WSiO₅ [No. 85] was studied in r²SCAN, where its formation energy per atom equals -2.59 eV atom⁻¹.

Within r²SCAN, MnMoAs₂ [No. 11] is found to have a formation energy per atom of -0.37 eV atom⁻¹.

Mn2Co2GeSi [Pmc21] was studied in r²SCAN, where its formation energy per atom equals -0.34 eV atom⁻¹.

Within r²SCAN, Cr₄Zr₂Si₅ [No. 72] (no spin) is found to have a formation energy per atom of -0.45 eV atom⁻¹.